Simulation summary

DFT (r2SCAN) gives TaNbN2 (P-6m2) a mean energy of a set of vacancies of 3.02 eV.